First-principles data

[transition-state theory on rev-vdW-DF2//r2SCAN+rVV10 (no better than guessing on published processes)] bare Ru(0001) versus amorphous TiO2 with 4.1 OH per nm², initial uptake of tricarbonyl(trimethylenemethane)ruthenium with no inhibitor, precursor at 10 Pa (remark: this method missed its lab check on sticking probabilities; first steps on ideal surfaces, not a film's selectivity; one patch of a glass that a learned potential made; the limits are for a further step that takes 1 s or no time; this approach missed its lab check on selectivity; uptake on Ru(0001) may be too high): lower bound on log10 of the ratio of uptake rates, Ru(0001) to TiO2, at 350 °C = 8.3, upper bound of log_10(r_Ru(0001)/r_TiO2), r = uptake rate, at 350 °C = 10.7
[LAK on r2SCAN geometries] amorphous In-Zn-O with In:Zn = 1:1, O atom (neighbours Zn at 1.93 Å (which has 4 O), Zn at 1.97 Å (4 O), In at 2.09 Å (5 O); 2.53 Å from the defect) at interstitial H (charge 0; as H on metal; nearest metals Zn at 1.7 Å, In at 2.2 Å, Zn at 2.3 Å, In at 2.6 Å and Zn at 2.9 Å) (remark: a learned potential made the glass; the structure isn't a minimum in HSE06; this form is never the stable one in HSE06): integrated s spin density within the atom's PAW sphere = 0.003 electrons, l = 1 projected spin population in the atom's PAW augmentation sphere = 0.103 electrons
[PBE0-D3(BJ)] gaseous SiF3(Me-amd), Me-amd: N,N'-dimethylacetamidinato: r_min(Si–F), centre to ligand = 1.597 angstrom, longest Si-F bond length, centre to ligand = 1.618 angstrom, r_min(Si–N), centre to ligand = 1.788 angstrom, longest Si-N bond length, centre to ligand = 1.984 angstrom, intrinsic atomic orbital charge on the central Si = 1.92 e, atoms-in-molecules (AIM) charge of the central Si atom = 3.29 e
[r2SCAN on r2SCAN+rVV10 geometries] β-Si3N4(0001) (6.0 NH2/nm², 6.0 NH/nm²), surface Si atom (bonded to 3 N, and to Si of the adsorbate; 1.4 Å below the adsorbate-free surface's top heavy atom) beside reacted SiCl2 (turned into Cl2H2NSi (with NH2 from the slab, on Si)), areal coverage of 0.67 per square nanometer (remark: other products may be lower): ground-state Bader charge of Si = 2.73 e, Bader atomic charge q(Si) in the core-hole final state, hole charge counted = 1.98 e
[transition-state theory on optB88-vdW//r2SCAN+rVV10] bare W(110) slab, reaction HfCp(NMe2)3 → C11H22HfN3* + H* (by C-H scission; HfCp(NMe2)3 = (cyclopentadienyl)tris(dimethylamido)hafnium) at a full inhibitor layer of 3-hexyne (bound by hexyne → C6H9* + ½ H2; 3.4 per nm²), less one molecule per cell,, 1.48 nm² surface unit cell, gas-phase pressure of 10 Pa (remark: not checked against measurements; assumes that the H is carried off; with estimated vibrations): log10 of the site-normalized net reaction rate in s⁻¹ at 150 °C, with competing channels neglected = -6.2, log10 of the site-normalized net reaction rate in s⁻¹ at 250 °C, with competing channels neglected = -6.4, log10 of the site-normalized net reaction rate in s⁻¹ at 350 °C, with competing channels neglected = -6.5
[r2SCAN+rVV10] WN/o-HfO2/WN stack in short circuit ((111)-oriented Pca2_1 film, W-terminated (0001) electrodes), 6 cation layers, mismatch taken up by straining the NiAs-type WN, abrupt interfaces, no domain walls, P = 0 taken at cubic fluorite (remark: this method missed its lab check; the electrode is strained by up to 5.0%; includes any change in the interface's bonding): ferroelectric modulation of the electron barrier height (polarisation away from minus towards the electrode) = -0.72 eV, electron barrier for polarization away from the electrode minus that for polarization toward it, with the difference scaled to a thick film = -0.56 eV, λ_eff of the electrode/film interface = -0.078 angstrom
[r2SCAN meta-GGA] Al2O3, recoiling O atom, corundum structure, bonded to 4 Al, 190-atom cell at 0 K, kicked about 3° off [11-20], 24° from pointing at a bonded neighbour, on a line that passes 0.2 Å from the O atom 4.8 Å ahead, one trajectory after a recoil of 42.8 eV (remark: not checked against measurements): excess energy of the relaxed damaged cell over the undamaged cell = 11.68 eV
[DFT (PBEsol)] 1L-NbOCl2 in the NbOI2-type phase, biaxially strained by -4%, polar distortion removed, polar-phase cell retained (remark: not checked against measurements; it has no polar well): relative energy vs. the polar state = 0.0 meV per 8-atom cell
[RPBE] La2O3 (P-3m1), A-type structure, in shear on (10-11) along [-12-10], other stresses relaxed (remark: not checked against measurements; the indices depend on the axes' setting, which may be turned 180° about c from the usual one): shear strain (engineering) at peak stress = 37 %
[PBE0-D3(BJ)//ωB97X-D3(BJ)] the gas-phase dissociative ionization e⁻ + HfMe(NMe2)2 → HfMe(NMe2) + NMe2⁺ + 2 e⁻ (remark: not checked against measurements; the spin-orbit correction may lower a closed shell slightly too much; a ground state's spin is unsure; the ion is taken intact, though it has a lower isomer): minimum energy thermochemically required for the reaction at 0 K = 12.59 eV
[r2SCAN+rVV10] dangling bond on an O atom bonded to two Al, near the interface between amorphous Al2O3 and 1L MoS2, d_int = 2.0 Å (in a-Al2O3, from interface #2) (remark: one site in one model; the same calculation in HSE06 missed its lab check): trap level Et(0/-1) measured from EV of the MoS2 monolayer = 0.33 eV
[r2SCAN ΔSCF] wurtzite AlN (P63mc), Si on Al's site next to interstitial N, charge 0, atom: Si with 4 N at 1.65 to 1.77 Å, part of the defect (remark: such values missed their lab check; the frozen core may make Si's shifts 10 to 20% too large): Si 2p core-level shift with respect to Si_Al in the +1 charge state = -1.22 eV, Si 2p initial-state CLS vs. Si_Al (q = +1) = -1.21 eV, final-state screening term in ΔEB(Si 2p) relative to Si_Al(q = +1) = -0.01 eV
[ωB97M-V//ωB97X-D3(BJ)] gaseous TaCl5(NCMe), name: (acetonitrile)pentachlorotantalum (remark: not checked against measurements): AIE = 9.39 eV, VEA = 1.91 eV, EA_adiab = 2.25 eV, VDE of the anion = 2.54 eV
[r2SCAN meta-GGA] ZrB2 (P6/mmm), W migration by the vacancy mechanism, on Zr's site, paired with a vacancy of Zr (remark: this method missed its lab check; may not be converged with the cell's size): activation energy of diffusion at a fixed vacancy concentration = 6.02 eV
[optB88-vdW//rev-vdW-DF2] SiBr4 adsorbed on Si-terminated TaSi2(10-12) (remark: the same calculation in rev-vdW-DF2 missed its lab check): binding energy to the surface (negative if bound) = -0.64 eV, E_form (ref. HBr(g), SiH4(g), H2(g)) = -3.73 eV
[RPBE + dilute-defect thermodynamics] LuAl2 (Fd-3m), Lu_Al–Al_i defect pair, most stable configuration found (remark: not checked against measurements): apparent defect formation energy at 300 °C, stoichiometric composition = 4.48 eV, effective formation energy at 300 °C with 0.2 at.% excess Al = 5.45 eV, effective formation energy at 300 °C with 0.2 at.% excess Lu = 3.51 eV
[RPBE//r2SCAN+rVV10] initially bare Al(100), after adsorbing 3.1 H per nm², reaction 1/2 H2(g) → H(surface), 1.27 nm² cell (remark: r2SCAN+rVV10 missed its lab check): mean reaction energy between zero coverage and this coverage = 0.16 eV, mean ΔE_rxn from 0.8 nm⁻² up to this coverage = 0.14 eV
[ωB97M-V//r2SCAN+rVV10] H-covered Si(001)-2×1 with unrebonded SB steps, reaction Si2H6(g) + H* → SiH3* + SiH4(g) (exchange with a surface group; the molecule's Si atom gives one of its own H atoms to the leaving group, and takes the surface's) at a surface Si atom at a step's edge, 4.73 nm² cell (remark: not checked against measurements): binding energy before reaction (negative if bound) = -0.39 eV, overall reaction energy, from separated reactants to separated products = -0.20 eV, energy of the adsorbed products relative to the separated reactants, before desorption = -0.47 eV, ΔE_des of the gaseous product = 0.27 eV
[PBE0-D3(BJ)/SMD//B3LYP-D4 with no outer waters] the aqueous conversion of [Zr(C2H2O3)(OH)2(H2O)3] (distorted pentagonal bipyramidal, singlet, ligand bound by 1 alcohol O and 1 carboxyl O) to [Zr(C2H2O3)(OH)2(H2O)2] (octahedral, singlet, ligand bound by 1 alcohol O and 1 carboxyl O), balanced by liquid water; ligand, in any protonation state: glycolate (remark: not checked against measurements): standard Gibbs free energy change at 25 °C = -15.7 kJ mol⁻¹
[PBEsol on rescaled r2SCAN geometries] Mo (Im-3m), Ar trapped at a vacancy (remark: not checked against measurements): log10 of the vacancy concentration per host atom required to trap 50% of the Ar at 100 °C = -100.8, log10 of the vacancy concentration per host atom required to trap 50% of the Ar at 400 °C = -56.1, log10 of the vacancy concentration per host atom required to trap 50% of the Ar at 800 °C = -35.4
[DD-PBE0 on r2SCAN+rVV10 geometries] rutile TiO2 codoped with 1 Sr_Ti and 2 F_O per 8 f.u., lowest-energy configuration found, zero stress, space group Imm2 (remark: not checked against measurements): calculated bandgap energy = 4.30 eV
[scalar-relativistic r2SCAN] two-atom system of uncharged Hf and Os in free space, lowest-lying state found, unrestricted orbitals: total spin squared ⟨S²⟩ at an interatomic distance of 1 Å = 0.41, total spin squared ⟨S²⟩ at an interatomic distance of 1.1 Å = 0.39, total spin squared ⟨S²⟩ at an interatomic distance of 1.2 Å = 0.42, total spin squared ⟨S²⟩ at an interatomic distance of 1.3 Å = 0.44, total spin squared ⟨S²⟩ at an interatomic distance of 1.4 Å = 0.40, total spin squared ⟨S²⟩ at an interatomic distance of 1.5 Å = 0.30
[r2SCAN meta-GGA] a-InGaZnO4 (cooling rate 270 K/ps), O atom (bonded to 2 Ga and 1 Zn; 3.09 Å from the defect) at interstitial H (charge +1; as a hydroxyl; nearest metals Zn at 2.3 Å, Zn at 2.4 Å, Ga at 2.5 Å, Ga at 2.8 Å and In at 3.2 Å) (remark: such values missed their lab check; a learned potential made the glass): ¹⁷O C_Q = 4.69 MHz, quadrupole asymmetry parameter η = 0.63
[PBEsol + Boltzmann transport with a constant relaxation time] NiYSi3 (Cmmm), r2SCAN-relaxed structure, a < c < b (remark: the same calculation in r2SCAN missed its lab check on Hall coefficients for a constant mean free path; a component's sign depends on the scattering that is assumed; so anisotropic that a polycrystal's value can lie far from the mean): initial slope dρ_H/dB of the ordinary Hall resistivity for B ∥ a at 295 K (negative if electron-like) = 0.816 ×10⁻¹⁰ m³/C, low-field ordinary Hall constant at 295 K for a field applied along the b direction (positive if hole-like) = 3.10 ×10⁻¹⁰ m³/C, low-field ordinary Hall coeff. (295 K, B ∥ c, n-type negative) = 0.054 ×10⁻¹⁰ m³/C, low-field ordinary Hall constant at 295 K, averaged over field directions (positive if hole-like) = 1.32 ×10⁻¹⁰ m³/C
[r2SCAN+rVV10] Si36O75H6 model of amorphous SiO2 with a 1:6 OH-to-Si ratio, reaction Si-OH + NH3 → Si-NH2 + H2O of one molecule with one Si-OH bond, at one 1.61 Å bond selected for a low transition-state energy, attacked Si coordinated by 4 O, leaving O by 1 H and 1 Si, Si–O–H angle 131° (remark: barely checked against measurements; the glass is a bond-switching model; other bonds change too; probably about 0.2 eV too low, to judge by coupled cluster on molecules; the highest of 2 saddles): ETS (vs. free gas + empty glass) = 0.81 eV, activation barrier ΔE‡ referenced to the molecule's most stable precursor state at the bond = 1.17 eV
[r2SCAN + spin-orbit coupling] Heusler Zn2AuCu, r2SCAN-relaxed structure (remark: the lattice has imaginary phonons at 295 K in one or more functionals): ⟨vF⟩ = 14.0 ×10⁵ m/s
[r2SCAN+rVV10] Ir adatom on free-standing O-doped 1H-WS2 monolayer (one upper-face S replaced by O) (remark: this method missed its lab check): ΔETS for atom permeation, referenced to the gas-phase atom = 0.71 eV, energy change on moving one Ir atom from the bulk to the transition state for crossing the sheet = 8.30 eV, energy relative to an adatom on the pristine sheet at the transition state for passing through = 3.52 eV
[r2SCAN+rVV10] a 3-layer stack of H-MoTe2 in AbA CaC AbA stacking, sites lettered from the bottom, anions in capitals (remark: not checked against measurements): interlayer binding energy per unit area per interface = 21.38 meV/Å^2, dipole potential step (upper vacuum relative to lower vacuum) = 0.0 mV, out-of-plane 2D polarization (positive upward) = 0.000 pC/m
[rev-vdW-DF2] N2H4 on the methylcyclopentadienyl-modified Ir(111) slab (initial MeCp surface density 1.9 per nm²), surface cell area 1.61 nm² (remark: this method missed its lab check on clean surfaces; the clean surface's cell may differ in width): adsorption energy difference from the bare surface (positive if weaker) = 0.48 eV
[rev-vdW-DF2] Ru(C5H5)(CO)2Cl in the solid state, molecular crystal, SG P21/c, 4 f.u./primitive cell (remark: this method missed its lab check on differences between like compounds; probably too high, as the crystal has no thermal expansion or disorder): sublimation entropy ΔS_sub at 298 K and 1 bar = 202 J/(mol K)
[ωB97M(2)//PBE0-D3(BJ)] gas-phase reaction AlH3(NMe3) + NH3 → AlH2(NH2)(NMe3) + H2 (remark: not checked against measurements): 298 K reaction enthalpy = -65.2 kJ mol⁻¹
[r2SCAN+rVV10] free-standing wurtzite (P6_3mc) ZnO(10-10) slab with 6 cation layers, (2×1) surface cell of 34 Å², 3 H2O adsorbed per side (remark: not checked against measurements): average surface M–O_3c bond length = 1.93 angstrom, Bader partial charge averaged over surface oxygen atoms bridging 3 cations = -1.26 e, average surface M–O_4c bond length = 1.97 angstrom, Bader partial charge averaged over surface oxygen atoms bridging 4 cations = -1.27 e, average bond length of surface OH bonded to 1 metal atom = 1.93 angstrom, avg. OH Bader charge (at the surface, bound to 1 cation) = -0.66 e